zinc blende AlN with Sc on 20.8% of the cation sites, stress-free, one quasi-random Al38Sc10N48 cell; HSE06 on r²SCAN+rVV10 geometries (remark: not checked against measurements); energy relative to the wurtzite phase 93.3 meV per formula unit
an isolated pair of neutral Hf and Os atoms, lowest electronic state found, head-on collision, by centre-of-mass energy; scalar-relativistic Hartree-Fock (remark: not checked against measurements; lacks spin-orbit coupling, which matters here); internuclear separation at closest approach for E = 3 eV 1.848 Å; internuclear separation at closest approach for E = 10 eV 1.626 Å; internuclear separation at closest approach for E = 30 eV 1.426 Å; internuclear separation at closest approach for E = 100 eV 1.194 Å
otherwise H-covered Si(001)-2×1, reaction SiH3CH3(g) → SiH2CH3* + H* (dissociative adsorption) at the two atoms of one dimer (bare Si and bare Si), 2.36 nm² cell; transition-state theory on RPBE//r²SCAN+rVV10 (remark: r2SCAN+rVV10 missed its lab check on barriers); log10(rate/s⁻¹) per free site from the gas at 1 Torr, 400 °C -1.4; log10(rate/s⁻¹) per free site from the gas at 1 Torr, 600 °C -0.7; log10(rate/s⁻¹) per free site from the gas at 1 Torr, 800 °C -0.2; log10(rate/s⁻¹) per free site from the gas at 1 Torr, 1000 °C 0.2
one excess Cu atom in methyl-terminated silicate glass (SiCOH) having 2 methyl groups per 3 Si atoms, charge state -1, ground-state site in each structural model, averaged over models; r²SCAN (remark: this method missed its lab check; the glass is a bond-switching model); d_NN of Cu 1.51 Å
BCl3 on clean GaN(10-10), coverage 1.01 per nm², reacted: split into BCl2 (on N) and Cl (on Ga), 1 B-Cl bond opened; r²SCAN+rVV10 (remark: not checked against measurements; other products may be lower); reaction energy for chemisorption from the gas, with reaction at the surface (negative = exothermic) -3.29 eV
amorphous In-Ga-Zn oxide (In:Ga:Zn = 4:2:3), Ga atom (bonded to 5 O; 3.59 Å from the defect) at an O vacancy (charge 0; the missing O was bonded to 2 In and 1 Ga; nearest metals Ga at 1.4 Å, In at 1.8 Å, In at 2.3 Å, Zn at 2.7 Å and Zn at 3.4 Å); r²SCAN (remark: not checked against measurements; a learned potential made the glass; with the core hole its sign may differ); initial-state Ga 1s core-level binding energy shift relative to the Ga average in the defect-free film 0.14 eV; initial-state chemical shift of the Ga 1s XPS binding energy from the same atom's defect-free value -0.17 eV
a-In–Ga–Zn–O with cation ratio In:Ga:Zn = 1:1:2, H atom (neighbours Zn at 1.68 Å (which has 4 O), Ga at 1.70 Å (4 O); nearest O at 2.47 and 2.51 Å) at interstitial H (charge -1; as H on metal; nearest metals Zn at 1.7 Å, Ga at 1.7 Å, Zn at 2.9 Å, Zn at 3.0 Å and In at 3.3 Å); r²SCAN (remark: such values missed their lab check, which had only other elements; a learned potential made the glass; usually not the lowest form at this charge; includes a lasting rearrangement of the glass); ²H quadrupolar coupling constant (C_Q) 0.047 MHz; asymmetry η_Q of the quadrupole coupling tensor 0.86
the gas-phase dissociation Zn(NCO) → Zn + NCO; B2GP-PLYP-D3(BJ)//ωB97X-D3(BJ) (remark: not checked against measurements); bond dissociation energy (BDE) at 0 K 2.07 eV
clean Mo(110), reaction InMe3 → InMe2* + Me* (InMe3 = trimethylindium) at a full inhibitor layer of butanethiol (bound by BuSH → C4H9S* + ½ H2; 5.9 per nm²), less one molecule per cell,, 1.54 nm² supercell; optB88-vdW//r²SCAN+rVV10 (remark: not checked against measurements; other bonds change too; the inhibitors move aside, over an unknown barrier); reaction energy from the separated reactants to the adsorbed products -1.31 eV
one Xe atom on free-standing monolayer h-BN with a four-atom hole (one N and its three neighbours) whose 6 rim atoms are replaced by O; HSE06-D3(BJ) on r²SCAN+rVV10 geometries (remark: r2SCAN+rVV10 missed its lab check on the few such cases measured); physisorption energy (negative if bound) -0.203 eV
bare TiN(100), reaction Mo(PhEt)2 → C16H19Mo* + H* (by C-H scission, on the surface's metal atoms; Mo(PhEt)2 = bis(ethylbenzene)molybdenum) at a full inhibitor layer of butylphosphonic acid (bound by BuPO3H2 → PC4H10O3* + ½ H2; 5.6 per nm²), less one molecule per cell,, 1.78 nm² cell, gas at 10 Pa; transition-state theory on r²SCAN+rVV10 (remark: not checked against measurements; from a constrained structure, not a true saddle; its electronic state is in doubt; the final products' energy is unknown; with estimated vibrations); log10 of the site-normalized net reaction rate in s⁻¹ at 150 °C, with competing channels neglected -32.9; log10 of the site-normalized net reaction rate in s⁻¹ at 250 °C, with competing channels neglected -27.0; log10 of the site-normalized net reaction rate in s⁻¹ at 350 °C, with competing channels neglected -22.9
Si0.5Ge0.5(100), with OH on each dimer's Si and H on its Ge, on alternate sides of the row, after replacing 3.3 OH per nm² by Cl, 1.23 nm² cell; r²SCAN+rVV10 (remark: one random arrangement of the alloy; this method missed its lab check on level shifts); E_VBM − E_vac for the upper half of the slab -5.68 eV; vacuum-referenced CBM projected on the upper half of the slab -4.28 eV
amorphous Al2O3 with 7.2 OH per nm², reaction O-H* + Hf(NMe2)4 → O-Hf(NMe2)3* + HNMe2 (Hf(NMe2)4 = tetrakis(dimethylamido)hafnium) at a full inhibitor layer of acetylacetone (enol) (bound by Hacac + OH* → C5H7O2* + H2O; 3.6 per nm²), less one molecule per cell,, 1.11 nm² cell; optB88-vdW//r²SCAN+rVV10 (remark: not checked against measurements; an unconfirmed saddle; one patch of a glass that a learned potential made; the slab has a lower form); transition-state energy referenced to the reactants at infinite separation 0.35 eV; transition-state energy relative to the adsorbed state 1.42 eV
gas-phase dissociative ionization e⁻ + SnMe3(NC4H8) → SnMe2(NC4H8) + CH3⁺ + 2 e⁻, ligand: pyrrolidino; PBE0-D3(BJ)//ωB97X-D3(BJ) (remark: not checked against measurements); minimum energy thermochemically required for the reaction at 0 K 12.71 eV
anatase cell of 8 TiO2 units with 1 In and 1 V occupying Ti positions, lowest arrangement found, stress-free, space group Cmm2; r²SCAN+rVV10 (remark: not checked against measurements); mean bond distance around Ti 1.939 Å; shortest bond distance involving titanium 1.816 Å; ECoN(Ti) 5.8; maximum deviation of titanium from its ideal crystallographic position 0.15 Å; mean bond distance around In 2.144 Å; shortest bond distance involving indium 2.077 Å
a-Ga-Zn-O (cation ratio Ga:Zn = 1:1), O atom (of a hydroxyl; neighbours Ga at 1.86 Å (which has 4 O), Zn at 2.14 Å (5 O); H at 0.979 Å; 0.98 Å from the defect) at interstitial H (charge -1; as a hydroxyl; nearest metals Ga at 2.3 Å, Zn at 2.5 Å, Zn at 2.8 Å, Zn at 2.9 Å and Zn at 3.0 Å); r²SCAN (remark: such values missed their lab check; a learned potential made the glass; metals trap two of the electrons, and in HSE06 such forms are almost never as stable as charge +1; includes a lasting rearrangement of the glass); ¹⁷O quadrupole coupling constant (C_Q) 6.80 MHz; asymmetry η_Q of the quadrupole coupling tensor 0.67
substitutional Ti on the W site in amorphous W2N, mean across local environments, one per site; RPBE on r²SCAN geometries (remark: not checked against measurements; a learned potential made the glass); energy of substitution with Ti and W chemical potentials taken from the bulk elements -1.02 eV
aqueous equilibrium [SbF3(OH)]⁻ + HF ⇌ [SbF4(H2O)]⁻; PBE0-D3(BJ)/SMD//B3LYP-D4 with 12 explicit outer waters (remark: not checked against measurements, and ωB97M-V/SMD's mean absolute error on binding constants is 1.8 log units); common logarithm of the reaction equilibrium constant at 25 °C 4.5
bcc W asymmetric Σ75 (3 -4 0)/(2 -11 10) GB, 52.2° misorientation, with interstitial C, MLIP stability rank 17/135 (rank 1 most stable), solute coverage 0.66 atoms/nm²; PBEsol + Landauer transport (remark: the same calculation in r2SCAN missed its lab check on pure metals' clean boundaries); impurity-induced excess boundary resistance (resistance × area) 0.006 fΩ m²; resistance–area product (RA) 1.48 fΩ m²; mean reflection coefficient for electrons arriving from the (3 -4 0) grain 56.7 %; mean reflection coefficient for electrons arriving from the (2 -11 10) grain 57.3 %; Landauer conductance per unit area 0.3843 ×10¹⁵ S/m²
Ca/Ti co-substituted wurtzite GaN with cation-site fractions of 4.17% Ca and 4.17% Ti, fully relaxed, single Ga44Ca2Ti2N48 SQS; LDA (remark: not checked against measurements); static dielectric constant perpendicular to c at fixed strain 10.27; ε_zz (static, z ∥ c) at constant strain 11.48
a-In-Ga-O (cation ratio In:Ga = 1:2), In atom (bonded to 6 O at 2.17 to 2.26 Å), quenched sample no. 2, free of defects; r²SCAN (remark: such values missed their lab check, which had only other elements; a learned potential made the glass); C_Q (e²qQ/h) of ¹¹⁵In 138 MHz; asymmetry η_Q of the quadrupole coupling tensor 0.13
gas-phase reaction ZnF2 + H2O → ZnF(OH) + HF; r²SCAN-D4//PBE0-D3(BJ) (remark: not checked against measurements); reaction enthalpy at 298 K 24.4 kJ/mol
clean, fully strained Si0.25Ge0.75(001)-2×1, lattice-matched in plane to Si (strain −3.0%), reaction PH3(g) → PH2* + H* (dissociative adsorption) at the two atoms of one dimer (bare Si and bare Si), 2.36 nm² surface cell; transition-state theory on RPBE//r²SCAN+rVV10 (remark: r2SCAN+rVV10 missed its lab check on barriers; one random arrangement of the alloy); log10(rate/s⁻¹) per free site from the gas at 1 Torr, 300 °C 1.0; log10(rate/s⁻¹) per free site from the gas at 1 Torr, 400 °C 1.2; log10(rate/s⁻¹) per free site from the gas at 1 Torr, 500 °C 1.3; log10[k(300 °C)/s⁻¹], starting from the adsorbed state 7.3; log10[k(400 °C)/s⁻¹], starting from the adsorbed state 8.0; log10[k(500 °C)/s⁻¹], starting from the adsorbed state 8.6
bilayer of H-WSTe (Te-W-S from the bottom) on MoSe2 in AbA BcB stacking, site order bottom to top, uppercase = anion, coherently strained layers; rev-vdW-DF2 with spin-orbit coupling (remark: not checked against measurements); calculated bandgap energy 0.55 eV
non-crystalline Si3N4 with 4.3 surface NH2 and 4.3 surface NH per square nanometer, reaction [C7H5O2]* + Ru(tmm)(CO)3 → [C7H5O2]Ru(tmm)(CO)2* + CO (Ru(tmm)(CO)3 = tricarbonyl(trimethylenemethane)ruthenium) at a full inhibitor layer of benzoic acid (bound by PhCOOH + NH2* → C7H5O2* + NH3; 4.3 per nm²), at a gas pressure of 10 Pa, in a 1.16 nm² simulation cell; transition-state theory on optB88-vdW//r²SCAN+rVV10 (remark: not checked against measurements; from a constrained structure, not a true saddle; its edge-sharing tetrahedra may be unusually reactive; one patch of a glass that a learned potential made; the final products' energy is unknown; the slab has a lower form; with estimated vibrations); log10 of the site-normalized net reaction rate in s⁻¹ at 150 °C, with competing channels neglected -58.6; log10 of the site-normalized net reaction rate in s⁻¹ at 250 °C, with competing channels neglected -47.5; log10 of the site-normalized net reaction rate in s⁻¹ at 350 °C, with competing channels neglected -39.9
Nb [Im-3m, cubic], under (001)[100] shear, all other stress components relaxed; r²SCAN; shear-induced dilatation at 1.4% shear strain 0.0 %; shear-induced dilatation at 3.5% shear strain 0.0 %
aqueous-phase ligand substitution step [SnCl3(OH)3]²⁻ + H⁺ + Cl⁻ ⇄ [SnCl4(OH)2]²⁻ + H2O; DLPNO-CCSD(T)/CBS//B3LYP-D4 plus ωB97M-V/SMD solvation with no outer waters and a literature proton hydration energy (remark: not checked against measurements, and ωB97M-V/SMD's mean absolute error on binding constants is 8.1 log units); common logarithm of the reaction equilibrium constant at 25 °C 12.1
Fd-3m silicon host with thallium impurities at 3.12% occupancy of the Si site (1.5×10²¹ cm⁻³), periodic array of neutral dopants, at the undoped r2SCAN lattice, no spin-orbit coupling; TASK on r²SCAN geometries (remark: not checked against measurements); E_VBM − E_F 0.381 eV; depth of E_F below the CB edge 1.129 eV
SiH adsorbed on Si-terminated Mo3Si(110); optB88-vdW//rev-vdW-DF2 (remark: the same calculation in rev-vdW-DF2 missed its lab check; some starts fell apart, so it may be short-lived); energy of formation from SiH4(g) and H2(g) -0.55 eV
orthorhombic Pca2_1 ZrO2 with Gd and Ce on 6.25% and 3.12% of the cation sites and compensating V_O on 1.56% of the O sites, fully relaxed, single Zr29Gd2CeO63 SQS; r²SCAN+rVV10 (remark: not checked against measurements); Hill-averaged bulk modulus 205 GPa; G_H 96 GPa
gaseous NiO(OH)⁺, quintet, cation of: hydroxooxonickel; ωB97X-D3(BJ) (remark: a ground state's spin is unsure); Ni Hirshfeld charge 0.77 e; Hirshfeld charge on the terminal O atom bonded to the central Ni 0.08 e; Hirshfeld charge on the hydroxyl group 0.15 e; Hirshfeld N_α − N_β for the Ni atom 1.76; Hirshfeld spin population of the monatomic O ligand on the central Ni 1.56; Hirshfeld spin density on the hydroxide ligand 0.68
MoONCl* + H* → MoON* + HCl* on the Mo/N-terminated β-Mo2N(001) surface; harmonic transition-state theory on RPBE//rev-vdW-DF2 (remark: only an estimate, as no saddle converged); log10 of the forward rate constant in s⁻¹ at 200 °C, per site at unit coverages -14.3; log10 of the forward rate constant in s⁻¹ at 300 °C, per site at unit coverages -9.5; log10 of the forward rate constant in s⁻¹ at 400 °C, per site at unit coverages -6.1; common logarithm of the rate constant of the back reaction in s⁻¹ per site, at 300 °C and unit coverages 11.2